DFT results

[r²SCAN] Al1 Ni4 Pd2 Ti5 in Imm2: electronic density of states near the Fermi level (within about 0.4 eV) = 0.842 states/eV per atom, spin polarization around the Fermi energy = 9.74 %, largest local spin magnetic moment μ_spin = 0.752 Bohr magnetons, ΔH_mix relative to Ti5Ni6Al (Immm) and Ti5Pd6Al (Immm) = 7.941 meV per atom